Relaxed structures from a DFT study of AlCl3 adsorbed on Al/Ni-terminated NiAl(110) precovered with 22.4 Ni per nm²

They can include metastable forms and reference structures, such as a clean host or a free molecule. Learned potentials proposed many of the starting structures, and made any amorphous part.

A slab (Al33Cl3Ni53), relaxed in rev-vdW-DF2 with the first 32 atoms held:
89
Lattice="9.9787 0 0 -3.3262 9.408 0 0 0 25" pbc="T T F"
Ni 0 0 6
Al 2.495 0 6
Ni 4.989 0 6
Al 7.484 0 6
Al -0.832 2.352 6
Ni 1.663 2.352 6
Al 4.158 2.352 6
Ni 6.652 2.352 6
Ni -1.663 4.704 6
Al 0.832 4.704 6
Ni 3.326 4.704 6
Al 5.821 4.704 6
Al -2.495 7.056 6
Ni 0 7.056 6
Al 2.495 7.056 6
Ni 4.989 7.056 6
Al 0.832 1.176 8.037
Ni 3.326 1.176 8.037
Al 5.821 1.176 8.037
Ni 8.316 1.176 8.037
Ni 0 3.528 8.037
Al 2.495 3.528 8.037
Ni 4.989 3.528 8.037
Al 7.484 3.528 8.037
Al -0.832 5.88 8.037
Ni 1.663 5.88 8.037
Al 4.158 5.88 8.037
Ni 6.653 5.88 8.037
Ni -1.663 8.232 8.037
Al 0.832 8.232 8.037
Ni 3.326 8.232 8.037
Al 5.821 8.232 8.037
Ni 6.652 2.352 9.973
Al -2.446 7.064 10
Ni -3.316 9.399 9.982
Al -0.825 9.37 9.993
Al 7.508 0.025 10.064
Al 9.125 2.318 10.062
Ni 1.671 2.391 10.079
Al 4.163 2.415 10.05
Ni -1.639 4.718 10.076
Al 0.836 4.726 10.113
Al 5.766 4.673 10.055
Al 2.483 7.047 10.094
Ni 4.967 7.023 10.077
Ni 1.654 9.381 10.073
Ni 3.313 4.717 10.219
Ni 0.028 7.055 10.248
Ni 3.326 1.139 11.826
Ni 6.699 5.886 11.832
Al 0.828 1.133 11.976
Al 5.806 1.216 11.965
Ni -0.048 3.462 11.983
Al 7.439 3.525 11.97
Ni -1.633 8.232 11.995
Al 5.866 8.235 11.971
Ni 3.359 8.27 11.969
Ni 1.668 5.917 12.123
Al 2.427 3.412 12.336
Ni 4.901 3.563 12.265
Al 4.265 5.966 12.358
Ni 8.302 1.156 12.454
Al -0.845 5.858 12.451
Al 0.861 8.333 12.588
Ni 2.347 0.664 13.928
Ni 6.523 2.417 13.915
Ni 6.553 4.709 13.935
Ni 6.789 6.954 13.948
Ni -3.112 9.241 13.91
Ni 6.233 0.142 14.037
Ni 4.373 1.614 13.953
Ni 8.558 3.403 14.046
Ni 0.426 2.076 14.084
Ni 0.698 4.355 14.088
Ni 2.913 4.975 14.075
Ni 2.793 7.255 14.09
Ni 4.824 8.291 14.072
Ni 0.715 6.566 14.342
Ni -1.144 7.857 14.312
Ni 2.496 2.838 14.757
Ni -1.375 5.582 14.769
Ni 4.797 6.082 14.781
Ni 8.332 1.128 14.912
Ni 4.72 3.702 14.999
Ni 0.869 8.845 15.078
Al 5.757 1.443 16.139
Cl 7.809 1.282 17.074
Cl 4.957 3.303 17.167
Cl 1.312 9.246 17.247

A slab (Al33Cl3Ni53, net moment 6.6 μB), relaxed in rev-vdW-DF2 with the first 32 atoms held:
89
Lattice="9.9787 0 0 -3.3262 9.408 0 0 0 25" pbc="T T F"
Ni 0 0 6
Al 2.495 0 6
Ni 4.989 0 6
Al 7.484 0 6
Al -0.832 2.352 6
Ni 1.663 2.352 6
Al 4.158 2.352 6
Ni 6.652 2.352 6
Ni -1.663 4.704 6
Al 0.832 4.704 6
Ni 3.326 4.704 6
Al 5.821 4.704 6
Al -2.495 7.056 6
Ni 0 7.056 6
Al 2.495 7.056 6
Ni 4.989 7.056 6
Al 0.832 1.176 8.037
Ni 3.326 1.176 8.037
Al 5.821 1.176 8.037
Ni 8.316 1.176 8.037
Ni 0 3.528 8.037
Al 2.495 3.528 8.037
Ni 4.989 3.528 8.037
Al 7.484 3.528 8.037
Al -0.832 5.88 8.037
Ni 1.663 5.88 8.037
Al 4.158 5.88 8.037
Ni 6.653 5.88 8.037
Ni -1.663 8.232 8.037
Al 0.832 8.232 8.037
Ni 3.326 8.232 8.037
Al 5.821 8.232 8.037
Al 4.135 2.373 10.011
Ni 6.633 2.391 10.026
Al -2.425 7.077 10.044
Ni 6.649 9.395 9.979
Al 7.493 0.05 10.079
Ni 1.637 2.325 10.075
Al 9.1 2.31 10.081
Ni -1.653 4.685 10.059
Al 0.858 4.669 10.082
Ni 3.329 4.713 10.13
Al 5.801 4.73 10.071
Ni 0.069 7.055 10.103
Al 2.525 7.052 10.07
Ni 5.012 7.076 10.078
Al -0.839 9.334 10.051
Ni 1.658 9.378 10.082
Ni 3.312 1.142 11.864
Al 0.812 1.076 12.011
Al 5.78 1.27 12.006
Ni -0.092 3.412 12.018
Ni 4.838 3.54 12.021
Al -0.684 5.801 12.048
Ni 6.793 5.942 11.952
Ni 3.344 8.286 11.983
Al 5.849 8.273 12.019
Al 7.389 3.596 12.087
Ni 1.801 5.846 12.052
Ni -1.597 8.149 12.233
Al 2.356 3.342 12.311
Al 4.319 6.025 12.303
Al 0.921 8.352 12.385
Ni 8.258 1.198 12.481
Ni 3.344 4.683 13.935
Ni 5.892 4.723 13.913
Ni 5.966 0.14 14.031
Ni 2.267 0.689 13.992
Ni 4.231 1.929 13.997
Ni 6.46 2.468 14.025
Ni 0.876 4.533 14
Ni 0.287 6.773 13.98
Ni -3.281 9.31 13.979
Ni 0.4 2.174 14.094
Ni 8.54 3.45 14.129
Ni -1.755 5.643 14.095
Ni 2.583 7.028 14.056
Ni 6.406 7.001 14.072
Ni 4.558 8.345 14.096
Ni -1.54 7.933 14.777
Ni 8.227 1.165 14.943
Ni 2.374 2.878 15.02
Ni 0.666 8.844 15.023
Ni 4.534 6.217 15.181
Ni 4.656 3.681 15.63
Al 5.657 1.355 16.197
Cl 7.73 1.137 17.103
Cl 1.259 9.009 17.159
Cl 4.899 2.961 17.66

A slab (Al33Cl3Ni53), relaxed in rev-vdW-DF2 with the first 32 atoms held:
89
Lattice="9.9787 0 0 -3.3262 9.408 0 0 0 25" pbc="T T F"
Ni 0 0 6
Al 2.495 0 6
Ni 4.989 0 6
Al 7.484 0 6
Al -0.832 2.352 6
Ni 1.663 2.352 6
Al 4.158 2.352 6
Ni 6.652 2.352 6
Ni -1.663 4.704 6
Al 0.832 4.704 6
Ni 3.326 4.704 6
Al 5.821 4.704 6
Al -2.495 7.056 6
Ni 0 7.056 6
Al 2.495 7.056 6
Ni 4.989 7.056 6
Al 0.832 1.176 8.037
Ni 3.326 1.176 8.037
Al 5.821 1.176 8.037
Ni 8.316 1.176 8.037
Ni 0 3.528 8.037
Al 2.495 3.528 8.037
Ni 4.989 3.528 8.037
Al 7.484 3.528 8.037
Al -0.832 5.88 8.037
Ni 1.663 5.88 8.037
Al 4.158 5.88 8.037
Ni 6.653 5.88 8.037
Ni -1.663 8.232 8.037
Al 0.832 8.232 8.037
Ni 3.326 8.232 8.037
Al 5.821 8.232 8.037
Ni 6.651 2.352 9.973
Al -2.446 7.064 10
Ni -3.317 9.4 9.982
Al -0.826 9.37 9.993
Al 7.508 0.025 10.064
Al 9.125 2.318 10.062
Ni 1.671 2.391 10.079
Al 4.163 2.415 10.05
Ni -1.639 4.718 10.076
Al 0.836 4.726 10.113
Al 5.766 4.673 10.055
Al 2.483 7.048 10.094
Ni 4.967 7.023 10.078
Ni 1.654 9.381 10.073
Ni 3.313 4.717 10.219
Ni 0.028 7.055 10.249
Ni 3.326 1.139 11.827
Ni 6.699 5.886 11.832
Al 0.829 1.132 11.976
Al 5.807 1.215 11.965
Ni -0.047 3.461 11.982
Al 7.44 3.525 11.969
Ni -1.632 8.232 11.996
Al 5.867 8.235 11.971
Ni 3.359 8.27 11.969
Ni 1.669 5.918 12.122
Al 2.428 3.414 12.336
Ni 4.902 3.561 12.265
Al 4.266 5.964 12.359
Ni 8.302 1.156 12.453
Al -0.845 5.857 12.451
Al 0.862 8.333 12.59
Ni 2.348 0.663 13.929
Ni 6.522 2.418 13.914
Ni 6.554 4.709 13.934
Ni 6.79 6.953 13.948
Ni -3.112 9.24 13.91
Ni 6.235 0.143 14.037
Ni 4.374 1.611 13.955
Ni 8.558 3.403 14.045
Ni 0.425 2.075 14.084
Ni 0.696 4.354 14.087
Ni 2.91 4.977 14.078
Ni 2.793 7.257 14.091
Ni 4.824 8.29 14.072
Ni 0.715 6.565 14.342
Ni -1.143 7.856 14.314
Ni 2.496 2.837 14.754
Ni -1.375 5.581 14.77
Ni 4.797 6.081 14.781
Ni 8.333 1.128 14.91
Ni 4.719 3.702 14.996
Ni 0.872 8.843 15.078
Al 5.772 1.444 16.139
Cl 7.824 1.288 17.075
Cl 4.971 3.304 17.164
Cl 1.329 9.248 17.247

A slab (Al33Cl3Ni53, net moment 8.1 μB), relaxed in rev-vdW-DF2 with the first 32 atoms held:
89
Lattice="9.9787 0 0 -3.3262 9.408 0 0 0 25" pbc="T T F"
Ni 0 0 6
Al 2.495 0 6
Ni 4.989 0 6
Al 7.484 0 6
Al -0.832 2.352 6
Ni 1.663 2.352 6
Al 4.158 2.352 6
Ni 6.652 2.352 6
Ni -1.663 4.704 6
Al 0.832 4.704 6
Ni 3.326 4.704 6
Al 5.821 4.704 6
Al -2.495 7.056 6
Ni 0 7.056 6
Al 2.495 7.056 6
Ni 4.989 7.056 6
Al 0.832 1.176 8.037
Ni 3.326 1.176 8.037
Al 5.821 1.176 8.037
Ni 8.316 1.176 8.037
Ni 0 3.528 8.037
Al 2.495 3.528 8.037
Ni 4.989 3.528 8.037
Al 7.484 3.528 8.037
Al -0.832 5.88 8.037
Ni 1.663 5.88 8.037
Al 4.158 5.88 8.037
Ni 6.653 5.88 8.037
Ni -1.663 8.232 8.037
Al 0.832 8.232 8.037
Ni 3.326 8.232 8.037
Al 5.821 8.232 8.037
Ni 9.974 0.003 10.018
Ni 6.657 2.349 10.023
Al 4.168 2.365 10.025
Al 5.812 4.69 10.025
Al -2.458 7.067 10.014
Al -0.83 9.37 10.014
Al 7.494 0.006 10.072
Al 9.145 2.341 10.072
Ni 1.686 2.379 10.072
Ni -1.623 4.731 10.072
Al 0.843 4.719 10.081
Ni 3.327 4.703 10.132
Al 2.484 7.04 10.081
Ni 4.971 7.026 10.072
Ni 1.651 9.361 10.072
Ni 0.01 7.049 10.189
Ni 3.361 1.106 11.871
Ni 6.731 5.871 11.871
Al 0.857 1.158 12.009
Al 5.806 1.162 12.012
Ni 0.017 3.539 12.011
Ni 5.002 3.519 12.035
Al 7.493 3.546 12.012
Ni -1.63 8.208 12.008
Ni 3.322 8.212 12.011
Al 5.847 8.214 12.009
Ni 1.591 5.931 12.06
Ni 8.33 1.166 12.174
Al 2.515 3.426 12.26
Al 4.261 5.895 12.261
Al -0.883 5.842 12.694
Al 0.85 8.293 12.694
Ni 6.606 2.385 13.877
Ni -3.136 9.273 13.914
Ni 2.345 0.766 13.979
Ni 4.34 1.967 13.975
Ni 1.177 4.425 14.016
Ni 6.245 4.661 13.975
Ni 2.872 6.824 14.016
Ni 6.711 6.942 13.979
Ni 6.044 0.048 14.085
Ni 0.431 2.196 14.117
Ni 8.622 3.693 14.085
Ni 3.79 4.376 14.078
Ni 4.726 8.269 14.117
Ni -1.19 7.897 14.341
Ni 0.666 6.585 14.488
Ni 8.343 1.156 14.642
Ni 2.444 2.82 15.153
Ni -1.648 5.694 15.197
Ni 4.808 6.163 15.153
Ni 0.735 9.064 15.196
Ni 2.451 5.323 15.838
Al 0.247 6.882 16.736
Cl -1.661 6.007 17.466
Cl 0.432 8.973 17.466
Cl 1.817 5.774 17.915

A slab (Al33Cl3Ni53), relaxed in rev-vdW-DF2 with the first 32 atoms held:
89
Lattice="9.9787 0 0 -3.3262 9.408 0 0 0 25" pbc="T T F"
Ni 0 0 6
Al 2.495 0 6
Ni 4.989 0 6
Al 7.484 0 6
Al -0.832 2.352 6
Ni 1.663 2.352 6
Al 4.158 2.352 6
Ni 6.652 2.352 6
Ni -1.663 4.704 6
Al 0.832 4.704 6
Ni 3.326 4.704 6
Al 5.821 4.704 6
Al -2.495 7.056 6
Ni 0 7.056 6
Al 2.495 7.056 6
Ni 4.989 7.056 6
Al 0.832 1.176 8.037
Ni 3.326 1.176 8.037
Al 5.821 1.176 8.037
Ni 8.316 1.176 8.037
Ni 0 3.528 8.037
Al 2.495 3.528 8.037
Ni 4.989 3.528 8.037
Al 7.484 3.528 8.037
Al -0.832 5.88 8.037
Ni 1.663 5.88 8.037
Al 4.158 5.88 8.037
Ni 6.653 5.88 8.037
Ni -1.663 8.232 8.037
Al 0.832 8.232 8.037
Ni 3.326 8.232 8.037
Al 5.821 8.232 8.037
Al 4.151 2.395 10.009
Ni 6.648 2.357 9.982
Al 5.786 4.692 10.011
Al -2.452 7.064 10.009
Ni -3.319 9.405 9.982
Al -0.831 9.371 10.011
Al 7.498 0.02 10.067
Al 9.129 2.326 10.069
Ni 1.674 2.405 10.091
Ni -1.617 4.732 10.091
Al 0.85 4.73 10.124
Al 2.479 7.034 10.102
Ni 4.951 7.018 10.073
Ni 1.641 9.359 10.074
Ni 3.32 4.721 10.267
Ni 0.018 7.056 10.267
Ni 3.314 1.183 11.836
Ni 6.663 5.871 11.836
Al 5.803 1.196 11.944
Al 5.846 8.222 11.943
Al 0.831 1.158 11.977
Ni -0.031 3.483 12.004
Ni 4.992 3.531 12.015
Al 7.467 3.521 11.977
Ni -1.661 8.235 12.015
Ni 3.335 8.244 11.978
Ni 1.687 5.914 12.158
Ni 8.292 1.143 12.46
Al 2.496 3.484 12.462
Al -0.874 5.867 12.462
Al 4.275 5.912 12.598
Al 0.823 8.354 12.598
Ni 2.294 0.675 13.95
Ni 4.328 1.591 13.945
Ni 6.453 2.447 13.872
Ni 6.524 4.74 13.95
Ni 6.711 6.963 13.945
Ni -3.17 9.251 13.871
Ni 6.205 0.206 14.049
Ni 4.779 8.27 14.049
Ni 0.371 2.077 14.094
Ni 8.487 3.394 14.094
Ni 0.581 4.35 14.15
Ni 2.704 7.353 14.155
Ni 4.508 3.824 14.349
Ni 2.672 5.141 14.326
Ni 0.63 6.585 14.326
Ni -1.224 7.877 14.35
Ni 2.431 2.858 14.796
Ni -1.442 5.597 14.797
Ni 8.279 1.124 14.91
Ni 4.767 6.088 15.088
Ni 0.826 8.876 15.087
Al 3.512 8.494 16.234
Cl 8.044 0.781 17.102
Cl 4.415 6.706 17.244
Cl 1.526 8.755 17.244

A slab (Al32Ni53, net moment 8.3 μB), relaxed in rev-vdW-DF2 with the first 32 atoms held:
85
Lattice="9.9787 0 0 -3.3262 9.408 0 0 0 25" pbc="T T F"
Ni 0 0 6
Al 2.495 0 6
Ni 4.989 0 6
Al 7.484 0 6
Al -0.832 2.352 6
Ni 1.663 2.352 6
Al 4.158 2.352 6
Ni 6.652 2.352 6
Ni -1.663 4.704 6
Al 0.832 4.704 6
Ni 3.326 4.704 6
Al 5.821 4.704 6
Al -2.495 7.056 6
Ni 0 7.056 6
Al 2.495 7.056 6
Ni 4.989 7.056 6
Al 0.832 1.176 8.037
Ni 3.326 1.176 8.037
Al 5.821 1.176 8.037
Ni 8.316 1.176 8.037
Ni 0 3.528 8.037
Al 2.495 3.528 8.037
Ni 4.989 3.528 8.037
Al 7.484 3.528 8.037
Al -0.832 5.88 8.037
Ni 1.663 5.88 8.037
Al 4.158 5.88 8.037
Ni 6.653 5.88 8.037
Ni -1.663 8.232 8.037
Al 0.832 8.232 8.037
Ni 3.326 8.232 8.037
Al 5.821 8.232 8.037
Al 4.139 2.377 10.012
Ni 6.632 2.383 10.042
Al -2.435 7.08 10.03
Al -0.847 9.344 10.036
Ni 6.637 9.398 9.991
Al 7.482 0.042 10.076
Ni 1.641 2.338 10.069
Al 9.102 2.321 10.066
Ni -1.66 4.695 10.06
Al 0.858 4.678 10.088
Ni 3.326 4.718 10.131
Al 5.796 4.724 10.08
Ni 0.067 7.059 10.106
Al 2.526 7.057 10.083
Ni 5.008 7.072 10.073
Ni 1.652 9.381 10.085
Ni 3.301 1.142 11.852
Ni 6.798 5.96 11.946
Al 0.808 1.095 12.006
Al 5.772 1.249 12.03
Ni -0.1 3.419 12.014
Ni 4.813 3.52 12.046
Ni 3.343 8.3 12.021
Al 5.838 8.268 12.026
Al 7.377 3.605 12.091
Al -0.694 5.811 12.05
Ni 1.801 5.854 12.075
Ni -1.617 8.172 12.172
Ni 8.266 1.211 12.26
Al 2.36 3.359 12.318
Al 4.311 6.009 12.274
Al 0.899 8.307 12.337
Ni 5.897 4.766 13.89
Ni 2.224 0.713 13.983
Ni 4.252 1.794 13.987
Ni 6.428 2.517 14.022
Ni 0.834 4.495 14.005
Ni 3.257 4.793 13.963
Ni 0.313 6.708 14.006
Ni -3.282 9.309 13.98
Ni 6.063 0.209 14.117
Ni 0.384 2.175 14.109
Ni 8.528 3.464 14.139
Ni -1.753 5.645 14.104
Ni 6.426 7.013 14.076
Ni 2.575 7.122 14.096
Ni 4.582 8.331 14.136
Ni 8.213 1.19 14.746
Ni -1.497 7.942 14.706
Ni 0.707 8.851 14.741
Ni 2.415 2.883 14.938
Ni 4.549 6.213 15.189
Ni 4.652 3.607 15.457
